DFT results

rev-vdW-DF2 run on CH3OH adsorbed on Si/Ti-terminated Ti5Si3(0001) (remark: the program warned about an electronic state) finished: zero-point energy change on adsorption = 0.05 eV, net Bader charge on the adsorbate = -0.01 e, work function change on adsorption (one adsorbate per 1.44 nm²) = -0.61 eV, highest harmonic wavenumber of the adsorbate = 3579 cm-1
PBEsol ΔSCF on r2SCAN+rVV10 geometries run on bare C54-TiSi2(001), Cl atom (in Cl3Mo; bonded to Mo, and to Ti of the surface; one of 2 alike) of reacted MoCl5 (split into Cl3Mo (on Si and Ti) and 2 × Cl (on Ti)), coverage 0.64 per nm² (remark: its lab check passed, but had no case like this; the thin slab distorts; the surface is metastable, as it has a lower form; may be in another magnetic state; other products may be lower) finished: core-level Cl 2p3/2 binding energy (from the Fermi level, calibrated to one measured line) = 198.85 eV
r2SCAN+rVV10 run on amorphous phase of InGaZnO4, reaction Ga-O + NH3 → Ga-NH2 + H-O of one molecule with one Ga-O bond, at one typical 1.84 Å bond of the attacked GaO4 unit, leaving O shared by 2 Ga and 1 Zn, its other bonds at 111° and 113° to this one (remark: a learned potential made the glass; other bonds change too; the attacked bond doesn't fully break) finished: zero-point correction to the transition-state energy (relative to the free gas and the empty glass) = 0.04 eV, zero-point correction to the reaction energy (from the free gas and the empty glass) = 0.14 eV
hybrid DFT (HSE06) run on wurtzite aluminium nitride (space group P6_3mc, no. 186), Ga_Al–Mg_Al center, charge 0, spin 1/2, about Cs symmetry, nucleus: Mg with 4 N at 1.99 to 2.24 Å, part of the defect, 2.24 Å from the atom with the most spin (remark: the isotropic part lacks core polarization) finished: isotropic ²⁵Mg hyperfine coupling a = 8.79 MHz, axial ²⁵Mg hyperfine coupling b (A∥ = a + 2b) = -1.78 MHz
r2SCAN+rVV10 run on bare Pt(111) facet, reaction OMe* + H* → MeOH (ligand's removal by adsorbed hydrogen; following MeOH → OMe* + H*), in-plane supercell area 1.07 nm² (remark: not checked against measurements; its electronic state is in doubt) finished: activation barrier = 0.31 eV, reverse barrier (from the adsorbed products) = 0.83 eV, overall barrier (largest rise from any state to a later one, desorption included) = 0.70 eV
r2SCAN+rVV10 run on hydrogenated amorphous silicon (a-Si:H) containing 10% hydrogen (H12Si108 supercell), one H2 molecule, at one cell's bottleneck, in a ring of 13 Si atoms, centred 1.4 Å from the nearest atom of the undisturbed glass, closest contact H to H 1.62 Å (remark: a learned potential made the glass; for the intact gas, which may also react with the glass) finished: length of the hop over the barrier = 5.4 Å, largest net move of an atom of the glass in the hop over the barrier = 0.1 Å, barrier of that single hop from its shallower side (at coarser settings) = 0.86 eV, barrier of that single hop from its deeper side (at coarser settings) = 0.87 eV
HSE06 on r2SCAN geometries run on non-crystalline Ga-Zn oxide of metal composition Ga:Zn = 5:1, Ga atom (bonded to 4 O at 1.84 to 1.86 Å), quenched sample no. 7, free of defects (remark: such values missed their lab check; a learned potential made the glass) finished: quadrupole coupling C_Q of ⁷¹Ga = -19.3 MHz
r2SCAN ΔSCF on r2SCAN+rVV10 geometries run on bare, unpassivated (-111) surface of the monoclinic polymorph of HfO2, surface Hf atom (bonded to 6 O, and to N of the adsorbate; 0.8 Å below the adsorbate-free surface's top heavy atom) beside the adsorbed product of the step SiH(NMe2)3 → SiH(NMe2)2* + NMe2*, areal coverage of 0.76 per square nanometer (remark: its lab check passed, but had no case like this; its calibration, in a metal, may not carry over; the product may have lower forms; less sure for a transition metal in a compound) finished: core-level Hf 4f7/2 binding energy (from the vacuum level of the adsorbate-free surface, calibrated to one measured line) = 21.34 eV
DFT (r2SCAN) run on non-crystalline In-Zn oxide of metal composition In:Zn = 1:1, O atom (bonded to 2 In and 2 Zn; 2.88 Å from the defect) at an O vacancy (charge +2; the missing O was bonded to 2 In and 2 Zn; nearest metals In at 2.2 Å, Zn at 2.3 Å, Zn at 2.5 Å, In at 2.7 Å and Zn at 2.9 Å) (remark: such values missed their lab check; a learned potential made the glass; includes a lasting rearrangement of the glass) finished: quadrupole coupling C_Q of ¹⁷O = -1.82 MHz, field-gradient asymmetry η = 0.18
transition-state theory on r2SCAN+rVV10 run on amorphous phase of Ta2O5, one Ne atom, at one cell's bottleneck, in a ring of 5 Ta and 5 O atoms, centred 1.79 Å from the nearest atom of the undisturbed glass, closest contact Ne to O 2.19 Å (remark: not checked against measurements; a learned potential made the glass; uncertain by an order of magnitude or more; a real film may be far more permeable) finished: log10 of the permeability in mol/(m s Pa) (that cell's, dilute gas, 25 °C) = -47.2, log10 of the permeability in mol/(m s Pa) (that cell's, dilute gas, 200 °C) = -34.9, log10 of the permeability in mol/(m s Pa) (that cell's, dilute gas, 400 °C) = -28.6
harmonic transition-state theory on rev-vdW-DF2 run on the reaction TiCpCl3* + H* → TiCpCl2* + HCl* on Al-terminated γ-TiAl(110) precovered with 6.6 H per nm², 1.37 nm² cell (remark: this method missed its lab check on clean surfaces' barriers; the layer rearranges into a lower form than its reference; the layer has a lower arrangement that the search missed; the path's real top is probably higher; only an estimate, as no saddle converged; may be too fast, as any rise to the separated fragments isn't counted) finished: log10 of the forward rate constant in s⁻¹ (200 °C, per site at unit coverages) = -0.7, log10 of the forward rate constant in s⁻¹ (300 °C, per site at unit coverages) = 2.1, log10 of the forward rate constant in s⁻¹ (400 °C, per site at unit coverages) = 4.0
rev-vdW-DF2 run on reaction Ir(hfac)(CO)2* → Ir(hfac)(CO)* + CO* on Ir(111) precovered with 5.6 NH per nm², 1.61 nm² cell, hfac: hexafluoroacetylacetonate (remark: this method missed its lab check on clean surfaces' barriers; the layer rearranges into a lower form than its reference; the layer has a lower arrangement that the search missed; the barrier may be too high, as the path starts above the reactants' lowest state; counts from the reactant's rearranged layer; the top may be too high, as its layer is in a higher form than the reactant's; the search may have missed a lower arrangement of the layer) finished: activation barrier from the adsorbed reactant = 0.80 eV
BEEF-vdW on rev-vdW-DF2 geometries run on bare (100) surface of TiN, ordered monolayer of the sulfonic acid C18H38O3S (R-SO3H → RSO3* + ½ H2, R = octadecyl), coverage 3.2 molecules nm⁻², 2 per surface cell (remark: this kind of calculation missed its lab check; such changes were mostly too negative) finished: change in work function on coating = 0.66 eV
B2GP-PLYP-D3(BJ)//ωB97X-D3(BJ) run on gas-phase dissociation LaCp2(SiH3) → LaCp(SiH3) + Cp (remark: not checked against measurements) finished: bond dissociation energy at 0 K = 4.64 eV
r2SCAN+rVV10 run on zero-bias junction of FE Hf0.5Zr0.5O2(001) (Pca2_1) with N-terminated ZrN(111) on both sides, 8 cation planes thick, ordered alloy, rock-salt ZrN strained to fit the film, abrupt single-domain model, polarization counted from cubic fluorite, at the interface that the polarization points away from (remark: not checked against measurements; the electrode is strained by up to 6.7%; an electrode reconstructed; the film reconstructed here) finished: distance from the film's outermost cations to the electrode's first plane = 3.67 Å, buckling of the electrode's first plane = 2.16 Å, Bader charge of the nearer half of the electrode = 3.28 e/nm², mean Bader charge of the film's outermost O = -1.36 e, greatest height of the film's O beyond its outermost cations = 1.34 Å
r2SCAN+rVV10 run on W/o-Hf0.5Zr0.5O2/W stack in short circuit ((001)-oriented Pca2_1 film, (110)-oriented metal), 8 cation planes thick, ordered alloy, bcc W strained to fit the film, abrupt single-domain model, polarization counted from cubic fluorite, with Sc in place of all the outermost cations and 1/2 O removed for each outermost cation at its top interface, polarized away from the top interface, at the interface that the polarization points away from (remark: not checked against measurements; the film reconstructed here) finished: distance from the film's outermost cations to the electrode's first plane = 2.89 Å, buckling of the electrode's first plane = 0.41 Å, Bader charge of the nearer half of the electrode = 1.79 e/nm², mean Bader charge of the film's outermost O = -1.23 e, greatest height of the film's O beyond its outermost cations = 1.72 Å
ωB97M-V with measured sublimation enthalpies and rev-vdW-DF2's formation energy of the solid run on the reaction MoOCl4(g) + 3 SiH3CH3(g) → MoSi2(s) + SiCl4(g) + CO(g) + 6 H2(g) + 2 CH3(g) (remark: this method missed its lab check) finished: reaction enthalpy at 298 K = 0.13 eV
DFT (r2SCAN) run on Si0.5Ge0.5(100)-(2×1), with one H on each dimer atom, then modified (H replaced by F: 6.5 per nm²), recoil ejection of Si from the surface, kick along the outward normal to the Si atom and not to its ligands, which has 3 Si-F and 1 Si-Ge bonds to the surface or its ligands and lies 0.98 Å below the highest atom, 1.22 nm² cell at 0 K (remark: Bader's method divides the host's own bonds unreliably) finished: Bader charge of the kicked Si (before the kick) = 2.53 e, mean Bader charge of the Ge bonded to it (before the kick) = -0.15 e
DFT (r2SCAN) run on non-crystalline In-Zn oxide of metal composition In:Zn = 1:3, O atom (neighbours Zn at 2.00 Å (which has 4 O), Zn at 2.00 Å (4 O), Zn at 2.09 Å (4 O), In at 2.16 Å (5 O); 3.21 Å from the defect) at an O vacancy (charge 0; the missing O was bonded to 2 In and 2 Zn; nearest metals In at 1.5 Å, In at 2.0 Å, Zn at 2.5 Å, Zn at 2.9 Å and Zn at 3.0 Å) (remark: such values missed their lab check; a learned potential made the glass; includes a lasting rearrangement of the glass) finished: quadrupole coupling C_Q of ¹⁷O = 2.65 MHz, field-gradient asymmetry η = 0.09
RPBE + transition-state theory with a kT/h prefactor run on a regular Al-O bond near the interface of Al2O3 on As-terminated In0.5Ga0.5As(001), 1.0 Å into the amorphous Al2O3 from interface 1, the upper As-terminated (001) face of In0.5Ga0.5As against Al2O3, total charge 0, reaction: Al-O + NH3 → Al-NH2 + H-O (remark: one path at one site in one model; the bonds that change differ from those named; an end point may not be fully relaxed; the products have a lower arrangement; not checked against measurements) finished: log10 of the zero-point-corrected reverse rate per second (at 125 °C) = 8.2, log10 of the zero-point-corrected reverse rate per second (at 400 °C) = 10.3
RPBE//rev-vdW-DF2 run on the reaction CH3C* → CH3* + C* on Al/Cu-terminated η2-CuAl(001) (axes b < c < a) finished: activation barrier from the adsorbed reactant = 1.88 eV
r2SCAN on HSE06 geometries run on h-BN (space group P63/mmc), B on N's site next to a vacancy of N, at the measured lattice, charge 0, spin 1/2, about Cs symmetry, nucleus: B with 3 B at 1.58 to 1.63 Å, part of the defect and with the most spin (remark: in a test radical the isotropic part was over 25% off the all-electron value) finished: isotropic ¹¹B hyperfine coupling a = 15.9 MHz, axial ¹¹B hyperfine coupling b (A∥ = a + 2b) = 21.9 MHz
DD-RSH-CAM run on alpha-aluminum(III) oxide, Ti_i defect (remark: a lower state may be missing; less sure for a partly filled d or f shell; the host's gap may be too wide; this method missed its lab check) finished: transition level above valence band (0/-2) = 9.09 eV, transition level below conduction band (0/-2) = 0.90 eV
r2SCAN with HSE06 band edges run on rhombohedral lanthanum aluminium oxide (space group R-3c, no. 167), Mg_Al defect, growth conditions chosen to minimise the dopant's formation energy, chemical potentials of -4.85 eV (Mg) and -7.22 eV (Al) referenced to the elements (remark: not checked against measurements) finished: formation energy with Fermi level at valence band top (charge +1) = 1.71 eV, formation energy with Fermi level at valence band top (charge -1) = 2.20 eV, formation energy with Fermi level in mid gap = -0.46 eV
r2SCAN+rVV10 run on Ti/Ti(0001), single adatom at a B-type step (remark: this method missed its lab check on metal adatoms; functionals disagree on its spin) finished: adsorption energy at the step's foot, from the free atom (negative if bound) = -4.748 eV
r2SCAN + spin-orbit coupling run on Au2Ca (space group Imma, no. 74) (remark: not checked against measurements) finished: ballistic conductance per area (across the (111) plane) = 0.497 ×10¹⁵ S/m², ballistic conductance per area (mean over all planes) = 0.466 ×10¹⁵ S/m²
ωB97M-V//ωB97X-D3(BJ) run on gas-phase oxidative addition Rh(C2H4)2(acac) + GeH4 -> RhH(C2H4)2(GeH3)(acac) (acac = acetylacetonate), acac: acetylacetonate (remark: this method missed its lab check on activation energies) finished: activation enthalpy at 298 K (from separated reactants, singlet path) = 33.5 kJ/mol
optB86b-vdW run on 5-layer stack of WS2 in AbA BcB CbC BaB AbA stacking, stacking written from the bottom layer up, anion sites capitalized (remark: not checked against measurements; this method probably binds layers somewhat too strongly) finished: interlayer binding energy (per interface) = 25.26 meV/Å²
r2SCAN+rVV10 run on adsorbate-free Si(001)-(2x1), gain peak (mostly the Ge-H stretch of GeH bonded to Ge and two Si) in the infrared difference spectrum (after less before, reacting groups only, field normal to the surface, 20 cm-1 line width) of the step Ge2H6(g) → Ge2H5* + H* (at the two atoms of one dimer (bare Ge and bare Ge)), 2.4 nm² per periodic cell (remark: not checked against measurements; the product may have lower forms) finished: infrared intensity gained (per cell, as that of one line of the same height) = 21 km/mol
r2SCAN on HSE06 geometries run on wurtzite GaN (space group P63mc), As on N's site next to Mn on Ga's site, charge -1, spin 5/2, about C3v symmetry, nucleus: As with 3 Ga at 2.25 Å and 1 Mn at 2.35 Å, part of the defect, 2.35 Å from the atom with the most spin (remark: the isotropic part lacks core polarization; in a test radical the isotropic part was over 25% off the all-electron value) finished: isotropic ⁷⁵As hyperfine coupling a = 45.0 MHz, axial ⁷⁵As hyperfine coupling b (A∥ = a + 2b) = 1.33 MHz
hybrid DFT (HSE06) run on beta-gallium sesquioxide, Ca_Ga–Sn_Ga center, lowest-energy configuration for each charge state (remark: not checked against measurements) finished: transition level above valence band (+1/0) = 0.48 eV, pressure coefficient of the transition level's height above the valence band (+1/0) = -5 meV/GPa, pressure coefficient of the transition level's depth below the conduction band (+1/0) = 52 meV/GPa
r2SCAN-D4/SMD//B3LYP-D4 run on transformation of H3PO4 + Ge(OH)2(OGeH3)2 into P(O)(OH)2(OGe(OH)2(OGeH3)) + GeH3(OH) with H2O as the solvent, pure water as a continuum only, non-dissociated solutes at 1 mol/L (remark: checked against only a few measurements) finished: Gibbs energy of reaction at 25 °C = -1.3 kJ/mol